{"compound": "CuPt2O3", "space_group": "Ama2", "system": "(010) surface", "method": "DFT (r2SCAN)", "adsorption energy of H2O by r2SCAN [eV]": -1.39, "adsorption energy of NH3 by r2SCAN [eV]": -1.68, "adsorption energy of H2O less that of NH3 by r2SCAN [eV]": 0.29}
{"compound": "Bi2Pt5Sb4", "space_group": "P-3m1, no. 164", "system": "(0001) surface", "method": "r2SCAN+D4", "surface energy [J/m2]": 0.37}